Calculated properties

We ran transition-state theory with Eckart tunneling on ωB97M-V//ωB97X-D3(BJ) on the abstraction reaction SiH(CH3)3 + Cl → SiH(CH2)(CH3)2 + HCl in the gas phase and found that its log₁₀ of the rate coefficient in cm³ molecule⁻¹ s⁻¹ at 100 °C in the high-pressure limit is -10.3, its log₁₀ of the rate coefficient in cm³ molecule⁻¹ s⁻¹ at 200 °C in the high-pressure limit is -10.5, its log₁₀ of the rate coefficient in cm³ molecule⁻¹ s⁻¹ at 300 °C in the high-pressure limit is -10.7 and its log₁₀ of the rate coefficient in cm³ molecule⁻¹ s⁻¹ at 400 °C in the high-pressure limit is -10.7.
We ran transition-state theory with Eckart tunneling on PW6B95-D3(BJ)//ωB97X-D3(BJ) on the homogeneous gas reaction Hf(CH3O)4 + NH2 → Hf(CH3O)3(HCHO) + NH3 (abstraction route) (remark: not checked against measurements; overstated, as the saddle lies below the reactants) and found that its log₁₀ of the rate coefficient in cm³ molecule⁻¹ s⁻¹ at 100 °C in the high-pressure limit is -11.4, its log₁₀ of the rate coefficient in cm³ molecule⁻¹ s⁻¹ at 200 °C in the high-pressure limit is -11.8, its log₁₀ of the rate coefficient in cm³ molecule⁻¹ s⁻¹ at 300 °C in the high-pressure limit is -12.0 and its log₁₀ of the rate coefficient in cm³ molecule⁻¹ s⁻¹ at 400 °C in the high-pressure limit is -12.1.
When the gas-phase reaction MoH2Cp2 + cyclo[CH2SiH2CH2SiH2] → MoH(CH2SiH2CH2SiH3)Cp2 (second reactant: a molecular model of a carbosilane ring of two Si; surface modeled: a low-k organosilicate) is calculated with transition-state theory with Eckart tunneling on PW6B95-D3(BJ)//ωB97X-D3(BJ) (remark: not checked against measurements), the log₁₀ of the rate coefficient in cm³ molecule⁻¹ s⁻¹ at 100 °C in the high-pressure limit is -46.8, the log₁₀ of the rate coefficient in cm³ molecule⁻¹ s⁻¹ at 200 °C in the high-pressure limit is -39.9, the log₁₀ of the rate coefficient in cm³ molecule⁻¹ s⁻¹ at 300 °C in the high-pressure limit is -35.4 and the log₁₀ of the rate coefficient in cm³ molecule⁻¹ s⁻¹ at 400 °C in the high-pressure limit is -32.3.
When the bimolecular gas-phase exchange WOCl4 + In(CH3)3 → WO(CH3)Cl3 + In(CH3)2Cl is calculated with transition-state theory with Eckart tunneling on PBE0-D3(BJ)//ωB97X-D3(BJ) (remark: not checked against measurements; overstated, as the saddle lies below the reactants), the log₁₀ of the rate coefficient in cm³ molecule⁻¹ s⁻¹ at 100 °C in the high-pressure limit is -14.4, the log₁₀ of the rate coefficient in cm³ molecule⁻¹ s⁻¹ at 200 °C in the high-pressure limit is -14.7, the log₁₀ of the rate coefficient in cm³ molecule⁻¹ s⁻¹ at 300 °C in the high-pressure limit is -14.9 and the log₁₀ of the rate coefficient in cm³ molecule⁻¹ s⁻¹ at 400 °C in the high-pressure limit is -15.0.
We ran transition-state theory with Eckart tunneling on r2SCAN-D4//ωB97X-D3(BJ) on the gas-phase reaction MoH2Cp2 + Si(CH3)(OSiH3)3 → MoH2(CH3)Cp + Si(OSiH3)3(cyclo[CHCHCHCHCH]) (second reactant: a molecular model of a methyl; surface modeled: a low-k organosilicate) (remark: not checked against measurements) and found that its log₁₀ of the rate coefficient in cm³ molecule⁻¹ s⁻¹ at 100 °C in the high-pressure limit is -61.6, its log₁₀ of the rate coefficient in cm³ molecule⁻¹ s⁻¹ at 200 °C in the high-pressure limit is -52.1, its log₁₀ of the rate coefficient in cm³ molecule⁻¹ s⁻¹ at 300 °C in the high-pressure limit is -45.9 and its log₁₀ of the rate coefficient in cm³ molecule⁻¹ s⁻¹ at 400 °C in the high-pressure limit is -41.5.
When the gas-phase silylation Ru(Me-amd)2(CO)2 + SiH2Cl2 → Ru(Me-amd)(SiHCl2)(CO)2 + HMe-amd (HMe-amd: N,N'-dimethylacetamidine, Me-amd: N,N'-dimethylacetamidinate) is calculated with transition-state theory with Eckart tunneling on ωB97M-V//ωB97X-D3(BJ) (remark: not checked against measurements; part of the path wasn't followed, so the barrier may be higher), the log₁₀ of the rate coefficient in cm³ molecule⁻¹ s⁻¹ at 100 °C in the high-pressure limit is -23.8, the log₁₀ of the rate coefficient in cm³ molecule⁻¹ s⁻¹ at 200 °C in the high-pressure limit is -22.3, the log₁₀ of the rate coefficient in cm³ molecule⁻¹ s⁻¹ at 300 °C in the high-pressure limit is -21.2 and the log₁₀ of the rate coefficient in cm³ molecule⁻¹ s⁻¹ at 400 °C in the high-pressure limit is -20.4.
When the silylation reaction SiHCl3 + Ir(acac)(cod) → Hacac + Ir(SiCl3)(cod) in the gas phase (Hacac: acetylacetone (enol), acac: acetylacetonate, cod: 1,5-cyclooctadiene) is calculated with transition-state theory with Eckart tunneling on ωB97M-V//ωB97X-D3(BJ) (remark: not checked against measurements), the log₁₀ of the rate coefficient in cm³ molecule⁻¹ s⁻¹ at 100 °C in the high-pressure limit is -21.2, the log₁₀ of the rate coefficient in cm³ molecule⁻¹ s⁻¹ at 200 °C in the high-pressure limit is -19.2, the log₁₀ of the rate coefficient in cm³ molecule⁻¹ s⁻¹ at 300 °C in the high-pressure limit is -18.5 and the log₁₀ of the rate coefficient in cm³ molecule⁻¹ s⁻¹ at 400 °C in the high-pressure limit is -18.0.
We ran transition-state theory with Eckart tunneling on PBE0-D3(BJ)//ωB97X-D3(BJ) on the homogeneous gas reaction Sn(CH3)4 + CH3 → Sn(CH2)(CH3)3 + CH4 (abstraction route) and found that its log₁₀ of the rate coefficient in cm³ molecule⁻¹ s⁻¹ at 100 °C in the high-pressure limit is -16.4, its log₁₀ of the rate coefficient in cm³ molecule⁻¹ s⁻¹ at 200 °C in the high-pressure limit is -15.5, its log₁₀ of the rate coefficient in cm³ molecule⁻¹ s⁻¹ at 300 °C in the high-pressure limit is -14.9 and its log₁₀ of the rate coefficient in cm³ molecule⁻¹ s⁻¹ at 400 °C in the high-pressure limit is -14.4.
When the gas-phase formation of MoOClF3 and HCl from MoOCl2F2 and HF by protonolysis is calculated with transition-state theory with Eckart tunneling on PW6B95-D3(BJ)//ωB97X-D3(BJ) (remark: the same calculation in ωB97M-V missed its lab check on rates), the log₁₀ of the rate coefficient in cm³ molecule⁻¹ s⁻¹ at 100 °C in the high-pressure limit is -17.9, the log₁₀ of the rate coefficient in cm³ molecule⁻¹ s⁻¹ at 200 °C in the high-pressure limit is -16.9, the log₁₀ of the rate coefficient in cm³ molecule⁻¹ s⁻¹ at 300 °C in the high-pressure limit is -16.2 and the log₁₀ of the rate coefficient in cm³ molecule⁻¹ s⁻¹ at 400 °C in the high-pressure limit is -15.8.
We ran transition-state theory with Eckart tunneling on r2SCAN-D4//ωB97X-D3(BJ) on the gas-phase ligand exchange Mo(CH2CHCH2)Cp(CO)2 + SiH(CH3)3 → MoHCp(CO)2 + Si(CH2CHCH2)(CH3)3 (remark: not checked against measurements) and found that its log₁₀ of the rate coefficient in cm³ molecule⁻¹ s⁻¹ at 100 °C in the high-pressure limit is -40.7, its log₁₀ of the rate coefficient in cm³ molecule⁻¹ s⁻¹ at 200 °C in the high-pressure limit is -35.4, its log₁₀ of the rate coefficient in cm³ molecule⁻¹ s⁻¹ at 300 °C in the high-pressure limit is -31.9 and its log₁₀ of the rate coefficient in cm³ molecule⁻¹ s⁻¹ at 400 °C in the high-pressure limit is -29.5.
We ran transition-state theory with Eckart tunneling on ωB97M-V//ωB97X-D3(BJ) on the gas-phase protolysis GeCl2(OH)2 + H2O → GeCl(OH)3 + HCl (remark: this method missed its lab check on rates; part of the path wasn't followed, so the barrier may be higher) and found that its log₁₀ of the rate coefficient in cm³ molecule⁻¹ s⁻¹ at 100 °C in the high-pressure limit is -21.7, its log₁₀ of the rate coefficient in cm³ molecule⁻¹ s⁻¹ at 200 °C in the high-pressure limit is -20.2, its log₁₀ of the rate coefficient in cm³ molecule⁻¹ s⁻¹ at 300 °C in the high-pressure limit is -19.2 and its log₁₀ of the rate coefficient in cm³ molecule⁻¹ s⁻¹ at 400 °C in the high-pressure limit is -18.5.
When the gas-phase ligand exchange Al(CH3CH(CH3)O)(CH3)2 + SiCl(CH3)3 → Al(CH3)2Cl + Si(CH3)3(OCH(CH3)2) is calculated with transition-state theory with Eckart tunneling on PW6B95-D3(BJ)//ωB97X-D3(BJ) (remark: not checked against measurements; overstated, as the saddle lies below the reactants), the log₁₀ of the rate coefficient in cm³ molecule⁻¹ s⁻¹ at 100 °C in the high-pressure limit is -15.2, the log₁₀ of the rate coefficient in cm³ molecule⁻¹ s⁻¹ at 200 °C in the high-pressure limit is -15.6, the log₁₀ of the rate coefficient in cm³ molecule⁻¹ s⁻¹ at 300 °C in the high-pressure limit is -15.8 and the log₁₀ of the rate coefficient in cm³ molecule⁻¹ s⁻¹ at 400 °C in the high-pressure limit is -15.8.
When the gas-phase protolysis MoCp2Cl2 + CH3OH → Mo(CH3O)CpCl2 + CpH is calculated with transition-state theory with Eckart tunneling on PW6B95-D3(BJ)//ωB97X-D3(BJ) (remark: the same calculation in ωB97M-V missed its lab check on rates; needs a change of spin, so may be far slower; another path, which needs no crossing of spins, may set the rate), the log₁₀ k_∞ at 100 °C (triplet PES, k_∞ in cm³ molec⁻¹ s⁻¹) is -30.0, the log₁₀ k_∞ at 200 °C (triplet PES, k_∞ in cm³ molec⁻¹ s⁻¹) is -26.7, the log₁₀ k_∞ at 300 °C (triplet PES, k_∞ in cm³ molec⁻¹ s⁻¹) is -24.5 and the log₁₀ k_∞ at 400 °C (triplet PES, k_∞ in cm³ molec⁻¹ s⁻¹) is -22.9.
We ran transition-state theory with Eckart tunneling on PBE0-D3(BJ)//ωB97X-D3(BJ) on the homogeneous gas reaction Ta(CH3)3Cl2 + CF3 → Ta(CH2)(CH3)2Cl2 + CHF3 (abstraction route) (remark: not checked against measurements) and found that its log₁₀ of the rate coefficient in cm³ molecule⁻¹ s⁻¹ at 100 °C in the high-pressure limit is -16.1, its log₁₀ of the rate coefficient in cm³ molecule⁻¹ s⁻¹ at 200 °C in the high-pressure limit is -15.7, its log₁₀ of the rate coefficient in cm³ molecule⁻¹ s⁻¹ at 300 °C in the high-pressure limit is -15.4 and its log₁₀ of the rate coefficient in cm³ molecule⁻¹ s⁻¹ at 400 °C in the high-pressure limit is -15.2.
We ran transition-state theory with Eckart tunneling on ωB97M-V//ωB97X-D3(BJ) on the bimolecular gas-phase exchange GeH2Cl2 + AlH3 → GeH3Cl + AlH2Cl (remark: not checked against measurements; overstated, as the saddle lies below the reactants) and found that its log₁₀ of the rate coefficient in cm³ molecule⁻¹ s⁻¹ at 100 °C in the high-pressure limit is -12.4, its log₁₀ of the rate coefficient in cm³ molecule⁻¹ s⁻¹ at 200 °C in the high-pressure limit is -12.6, its log₁₀ of the rate coefficient in cm³ molecule⁻¹ s⁻¹ at 300 °C in the high-pressure limit is -12.7 and its log₁₀ of the rate coefficient in cm³ molecule⁻¹ s⁻¹ at 400 °C in the high-pressure limit is -12.7.
When the gas-phase protolysis WBr3F2 + HF → WBr2F3 + HBr is calculated with transition-state theory with Eckart tunneling on PW6B95-D3(BJ)//ωB97X-D3(BJ) (remark: the same calculation in ωB97M-V missed its lab check on rates; overstated, as the saddle lies below the reactants; strong spin-orbit coupling is left out), the log₁₀ of the rate coefficient in cm³ molecule⁻¹ s⁻¹ at 100 °C in the high-pressure limit is -12.2, the log₁₀ of the rate coefficient in cm³ molecule⁻¹ s⁻¹ at 200 °C in the high-pressure limit is -12.4, the log₁₀ of the rate coefficient in cm³ molecule⁻¹ s⁻¹ at 300 °C in the high-pressure limit is -12.5 and the log₁₀ of the rate coefficient in cm³ molecule⁻¹ s⁻¹ at 400 °C in the high-pressure limit is -12.6.
When the gas-phase oxidative-addition pathway from RhCl(CO) + HF to RhHClF(CO) is calculated with transition-state theory with Eckart tunneling on ωB97M-V//ωB97X-D3(BJ) (remark: this method missed its lab check on rates; needs a change of spin, so may be far slower; another path, which needs no crossing of spins, may set the rate; may be far slower at low pressure), the log10 k_HPL (singlet pathway, T = 100 °C, k in cm³/molecule/s) is -21.1, the log10 k_HPL (singlet pathway, T = 200 °C, k in cm³/molecule/s) is -19.2, the log10 k_HPL (singlet pathway, T = 300 °C, k in cm³/molecule/s) is -18.0 and the log10 k_HPL (singlet pathway, T = 400 °C, k in cm³/molecule/s) is -17.1.
We ran transition-state theory with Eckart tunneling on ωB97M-V//ωB97X-D3(BJ) on the gas-phase formation of SiH3Cl and CH4 from SiH2ClCH3 and H2 by protonolysis (remark: this method missed its lab check on rates) and found that its log₁₀ of the rate coefficient in cm³ molecule⁻¹ s⁻¹ at 100 °C in the high-pressure limit is -51.0, its log₁₀ of the rate coefficient in cm³ molecule⁻¹ s⁻¹ at 200 °C in the high-pressure limit is -42.9, its log₁₀ of the rate coefficient in cm³ molecule⁻¹ s⁻¹ at 300 °C in the high-pressure limit is -37.6 and its log₁₀ of the rate coefficient in cm³ molecule⁻¹ s⁻¹ at 400 °C in the high-pressure limit is -33.8.
We ran transition-state theory with Eckart tunneling on ωB97M-V//ωB97X-D3(BJ) on the gas-phase ligand exchange SnCl4 + SiH(CH3)3 → SnHCl3 + SiCl(CH3)3 (remark: not checked against measurements) and found that its log₁₀ of the rate coefficient in cm³ molecule⁻¹ s⁻¹ at 100 °C in the high-pressure limit is -30.0, its log₁₀ of the rate coefficient in cm³ molecule⁻¹ s⁻¹ at 200 °C in the high-pressure limit is -26.7, its log₁₀ of the rate coefficient in cm³ molecule⁻¹ s⁻¹ at 300 °C in the high-pressure limit is -24.5 and its log₁₀ of the rate coefficient in cm³ molecule⁻¹ s⁻¹ at 400 °C in the high-pressure limit is -23.0.
When the gas-phase oxidative-addition pathway from RuCl2(CO)2 + CH4 to RuH(CH3)Cl2(CO)2 is calculated with transition-state theory with Eckart tunneling on ωB97M-V//ωB97X-D3(BJ) (remark: this method missed its lab check on rates; a lower saddle may exist; may be far slower at low pressure), the log₁₀ of the rate coefficient in cm³ molecule⁻¹ s⁻¹ at 100 °C in the high-pressure limit is -32.3, the log₁₀ of the rate coefficient in cm³ molecule⁻¹ s⁻¹ at 200 °C in the high-pressure limit is -28.2, the log₁₀ of the rate coefficient in cm³ molecule⁻¹ s⁻¹ at 300 °C in the high-pressure limit is -25.5 and the log₁₀ of the rate coefficient in cm³ molecule⁻¹ s⁻¹ at 400 °C in the high-pressure limit is -23.5.
We ran transition-state theory with Eckart tunneling on r2SCAN-D4//ωB97X-D3(BJ) on the gas-phase reaction Hf(CH3O)(MeCp)2(CH3) + cyclo[CH2SiH2CH2SiH2] → Hf(CH2SiH2CH2SiH2OCH3)(MeCp)2(CH3) (second reactant: a molecular model of a carbosilane ring of two Si; surface modeled: a low-k organosilicate) (remark: not checked against measurements; part of the path wasn't followed, so the barrier may be higher) and found that its log₁₀ of the rate coefficient in cm³ molecule⁻¹ s⁻¹ at 100 °C in the high-pressure limit is -30.0, its log₁₀ of the rate coefficient in cm³ molecule⁻¹ s⁻¹ at 200 °C in the high-pressure limit is -27.4, its log₁₀ of the rate coefficient in cm³ molecule⁻¹ s⁻¹ at 300 °C in the high-pressure limit is -25.7 and its log₁₀ of the rate coefficient in cm³ molecule⁻¹ s⁻¹ at 400 °C in the high-pressure limit is -24.4.
We ran transition-state theory with Eckart tunneling on PBE0-D3(BJ)//ωB97X-D3(BJ) on the ligand-exchange reaction Co(tmeda)Cl2(g) + SiH(CH3)3(g) → CoH(tmeda)Cl(g) + SiCl(CH3)3(g) (tmeda: tetramethylethylenediamine) (remark: not checked against measurements) and found that its log₁₀ of the rate coefficient in cm³ molecule⁻¹ s⁻¹ at 100 °C in the high-pressure limit is -29.3, its log₁₀ of the rate coefficient in cm³ molecule⁻¹ s⁻¹ at 200 °C in the high-pressure limit is -26.5, its log₁₀ of the rate coefficient in cm³ molecule⁻¹ s⁻¹ at 300 °C in the high-pressure limit is -24.6 and its log₁₀ of the rate coefficient in cm³ molecule⁻¹ s⁻¹ at 400 °C in the high-pressure limit is -23.3.
We ran transition-state theory with Eckart tunneling on PW6B95-D3(BJ)//ωB97X-D3(BJ) on the bimolecular gas-phase exchange Al(CH3)2Cl + SiF4 → Al(CH3)ClF + SiF3CH3 (remark: not checked against measurements) and found that its log₁₀ of the rate coefficient in cm³ molecule⁻¹ s⁻¹ at 100 °C in the high-pressure limit is -20.5, its log₁₀ of the rate coefficient in cm³ molecule⁻¹ s⁻¹ at 200 °C in the high-pressure limit is -19.3, its log₁₀ of the rate coefficient in cm³ molecule⁻¹ s⁻¹ at 300 °C in the high-pressure limit is -18.5 and its log₁₀ of the rate coefficient in cm³ molecule⁻¹ s⁻¹ at 400 °C in the high-pressure limit is -17.9.
We ran transition-state theory with Eckart tunneling on PBE0-D3(BJ)//ωB97X-D3(BJ) on the bimolecular gas-phase exchange RhF6 + BCl3 → RhClF5 + BCl2F (remark: not checked against measurements; in ωB97M-V at 300 °C it's limited by collisions, so only an upper bound; overstated, as the saddle lies below the reactants; the pair may be trapped as a complex) and found that its log₁₀ of the rate coefficient in cm³ molecule⁻¹ s⁻¹ at 100 °C in the high-pressure limit is -9.6, its log₁₀ of the rate coefficient in cm³ molecule⁻¹ s⁻¹ at 200 °C in the high-pressure limit is -9.6, its log₁₀ of the rate coefficient in cm³ molecule⁻¹ s⁻¹ at 300 °C in the high-pressure limit is -9.6 and its log₁₀ of the rate coefficient in cm³ molecule⁻¹ s⁻¹ at 400 °C in the high-pressure limit is -9.7.
We ran transition-state theory with Eckart tunneling on PW6B95-D3(BJ)//ωB97X-D3(BJ) on the gas-phase ligand exchange Sn(N(CH3)2)4 + Zn(C2H5)2 → Sn(N(CH3)2)3(C2H5) + Zn(N(CH3)2)(C2H5) (remark: not checked against measurements; overstated, as the saddle lies below the reactants) and found that its log₁₀ of the rate coefficient in cm³ molecule⁻¹ s⁻¹ at 100 °C in the high-pressure limit is -15.0, its log₁₀ of the rate coefficient in cm³ molecule⁻¹ s⁻¹ at 200 °C in the high-pressure limit is -15.3, its log₁₀ of the rate coefficient in cm³ molecule⁻¹ s⁻¹ at 300 °C in the high-pressure limit is -15.4 and its log₁₀ of the rate coefficient in cm³ molecule⁻¹ s⁻¹ at 400 °C in the high-pressure limit is -15.5.
When the gas-phase silylation reaction VOCl3 + SiH2Cl2 → VO(SiHCl2)Cl2 + HCl is calculated with transition-state theory with Eckart tunneling on PBE0-D3(BJ)//ωB97X-D3(BJ) (remark: not checked against measurements), the log₁₀ of the rate coefficient in cm³ molecule⁻¹ s⁻¹ at 100 °C in the high-pressure limit is -34.5, the log₁₀ of the rate coefficient in cm³ molecule⁻¹ s⁻¹ at 200 °C in the high-pressure limit is -30.2, the log₁₀ of the rate coefficient in cm³ molecule⁻¹ s⁻¹ at 300 °C in the high-pressure limit is -27.4 and the log₁₀ of the rate coefficient in cm³ molecule⁻¹ s⁻¹ at 400 °C in the high-pressure limit is -25.4.
When the gas-phase oxidative-addition pathway from Ru(CH2CHCH2)2 + CH3OH to RuH(CH2CHCH2)2(CH3O) is calculated with transition-state theory with Eckart tunneling on ωB97M-V//ωB97X-D3(BJ) (remark: this method missed its lab check on rates; may be far slower at low pressure), the log₁₀ of the rate coefficient in cm³ molecule⁻¹ s⁻¹ at 100 °C in the high-pressure limit is -19.1, the log₁₀ of the rate coefficient in cm³ molecule⁻¹ s⁻¹ at 200 °C in the high-pressure limit is -18.2, the log₁₀ of the rate coefficient in cm³ molecule⁻¹ s⁻¹ at 300 °C in the high-pressure limit is -17.6 and the log₁₀ of the rate coefficient in cm³ molecule⁻¹ s⁻¹ at 400 °C in the high-pressure limit is -17.1.
When the gas-phase ligand exchange TaCp(CO)4 + AlCl3 → TaCl(CO)4 + AlCpCl2 is calculated with transition-state theory with Eckart tunneling on ωB97M-V//ωB97X-D3(BJ) (remark: not checked against measurements), the log₁₀ of the rate coefficient in cm³ molecule⁻¹ s⁻¹ at 100 °C in the high-pressure limit is -29.3, the log₁₀ of the rate coefficient in cm³ molecule⁻¹ s⁻¹ at 200 °C in the high-pressure limit is -24.9, the log₁₀ of the rate coefficient in cm³ molecule⁻¹ s⁻¹ at 300 °C in the high-pressure limit is -22.4 and the log₁₀ of the rate coefficient in cm³ molecule⁻¹ s⁻¹ at 400 °C in the high-pressure limit is -21.2.
When the gas-phase ligand exchange Rh(Me-amd)(CO)2 + Si2H6 → RhH(CO)2 + CH3NC(CH3)N(CH3)SiH2SiH3 (Me-amd: N,N'-dimethylacetamidinate) is calculated with transition-state theory with Eckart tunneling on PBE0-D3(BJ)//ωB97X-D3(BJ) (remark: not checked against measurements), the log₁₀ of the rate coefficient in cm³ molecule⁻¹ s⁻¹ at 100 °C in the high-pressure limit is -20.6, the log₁₀ of the rate coefficient in cm³ molecule⁻¹ s⁻¹ at 200 °C in the high-pressure limit is -19.5, the log₁₀ of the rate coefficient in cm³ molecule⁻¹ s⁻¹ at 300 °C in the high-pressure limit is -18.7 and the log₁₀ of the rate coefficient in cm³ molecule⁻¹ s⁻¹ at 400 °C in the high-pressure limit is -18.1.
When the bimolecular gas-phase exchange Ta(C2H5)(CH3)3Cl + Zn(C2H5)2 → Ta(C2H5)2(CH3)3 + Zn(C2H5)Cl is calculated with transition-state theory with Eckart tunneling on PBE0-D3(BJ)//ωB97X-D3(BJ) (remark: not checked against measurements), the log₁₀ of the rate coefficient in cm³ molecule⁻¹ s⁻¹ at 100 °C in the high-pressure limit is -23.0, the log₁₀ of the rate coefficient in cm³ molecule⁻¹ s⁻¹ at 200 °C in the high-pressure limit is -22.0, the log₁₀ of the rate coefficient in cm³ molecule⁻¹ s⁻¹ at 300 °C in the high-pressure limit is -21.4 and the log₁₀ of the rate coefficient in cm³ molecule⁻¹ s⁻¹ at 400 °C in the high-pressure limit is -20.9.
We ran transition-state theory with Eckart tunneling on ωB97M-V//ωB97X-D3(BJ) on the gas-phase protolysis Cu(hfac)(vtms) + HI → Cu(vtms)I + Hhfac (Hhfac: hexafluoroacetylacetone (enol), hfac: hexafluoroacetylacetonate, vtms: vinyltrimethylsilane, SiC5H12) (remark: this method missed its lab check on rates) and found that its log₁₀ of the rate coefficient in cm³ molecule⁻¹ s⁻¹ at 100 °C in the high-pressure limit is -15.5, its log₁₀ of the rate coefficient in cm³ molecule⁻¹ s⁻¹ at 200 °C in the high-pressure limit is -15.2, its log₁₀ of the rate coefficient in cm³ molecule⁻¹ s⁻¹ at 300 °C in the high-pressure limit is -15.0 and its log₁₀ of the rate coefficient in cm³ molecule⁻¹ s⁻¹ at 400 °C in the high-pressure limit is -14.8.
We ran transition-state theory with Eckart tunneling on ωB97M-V//ωB97X-D3(BJ) on the gas-phase ligand exchange SiH2I2 + Al(N(CH3)2)3 → SiHI2N(CH3)2 + AlH(N(CH3)2)2 (remark: not checked against measurements; part of the path wasn't followed, so the barrier may be higher; a far lower saddle may exist; overstated, as the saddle lies below the reactants) and found that its log₁₀ of the rate coefficient in cm³ molecule⁻¹ s⁻¹ at 100 °C in the high-pressure limit is -15.0, its log₁₀ of the rate coefficient in cm³ molecule⁻¹ s⁻¹ at 200 °C in the high-pressure limit is -15.2, its log₁₀ of the rate coefficient in cm³ molecule⁻¹ s⁻¹ at 300 °C in the high-pressure limit is -15.3 and its log₁₀ of the rate coefficient in cm³ molecule⁻¹ s⁻¹ at 400 °C in the high-pressure limit is -15.3.